{"formula": "Sr4VMn2O10", "sg": "I4/mmm", "xc": "PBE+U", "length of lattice vector a [Å]": 3.912, "cell length c [Å]": 27.88}
{"formula": "RbAsF6", "sg": "R-3, no. 148", "xc": "PBE", "length of lattice vector a [Å]": 5.663, "D_calc [g cm⁻³]": 3.165, "mean nearest-neighbour (NN) spacing [Å]": 1.926, "shortest F–neighbor distance in the first coordination shell [Å]": 1.776, "longest center-to-vertex distance in the F coordination polyhedron [Å]": 1.776}
{"formula": "TiHfCN", "sg": "R3m, no. 160", "xc": "PBEsol", "length of lattice vector a [Å]": 3.126, "cell length c [Å]": 15.24, "D_calc [g cm⁻³]": 9.745, "mean nearest-neighbour (NN) spacing [Å]": 2.186, "shortest Ti–neighbor distance in the first coordination shell [Å]": 2.159, "longest center-to-vertex distance in the Ti coordination polyhedron [Å]": 2.189}
{"formula": "GaAl5PSb4As", "sg": "Pm", "case": "-0.75% biaxial strain in the (100) plane", "xc": "PBE", "length of lattice vector a [Å]": 7.410, "b-axis lattice constant [Å]": 4.227, "cell length c [Å]": 10.34, "D_calc [g cm⁻³]": 4.088, "mean nearest-neighbour (NN) spacing [Å]": 2.536, "shortest Al–neighbor distance in the first coordination shell [Å]": 2.420}
{"formula": "ordered CdSe0.5Te0.5", "sg": "P3m1, no. 156", "case": "-1% biaxial strain in the (11-20) plane", "xc": "LDA", "length of lattice vector a [Å]": 4.377, "cell length c [Å]": 7.134, "D_calc [g cm⁻³]": 5.988, "mean nearest-neighbour (NN) spacing [Å]": 2.644, "shortest Te–neighbor distance in the first coordination shell [Å]": 2.737, "longest center-to-vertex distance in the Te coordination polyhedron [Å]": 2.773}
{"formula": "SnGe4SSe4", "sg": "C2/m, no. 12", "xc": "PBEsol", "length of lattice vector a [Å]": 13.11, "b-axis lattice constant [Å]": 3.952, "cell length c [Å]": 9.710, "D_calc [g cm⁻³]": 5.742, "mean nearest-neighbour (NN) spacing [Å]": 2.733, "conventional-cell β [°]": 119.5}
{"formula": "ZrTi3Si2Ge2", "sg": "Pm, no. 6", "case": "+1.6% biaxial strain in the (010) plane", "xc": "r2SCAN", "length of lattice vector a [Å]": 5.226, "b-axis lattice constant [Å]": 3.639, "cell length c [Å]": 7.392, "D_calc [g cm⁻³]": 5.501, "mean nearest-neighbour (NN) spacing [Å]": 2.562, "shortest Zr–neighbor distance in the first coordination shell [Å]": 2.683}
{"formula": "Cr3SnO8", "sg": "C2/m, no. 12", "case": "+2.25% biaxial strain in the (001) plane", "xc": "LDA", "length of lattice vector a [Å]": 9.010, "b-axis lattice constant [Å]": 6.056, "cell length c [Å]": 4.353, "D_calc [g cm⁻³]": 5.630, "mean nearest-neighbour (NN) spacing [Å]": 1.889, "shortest Cr–neighbor distance in the first coordination shell [Å]": 1.861}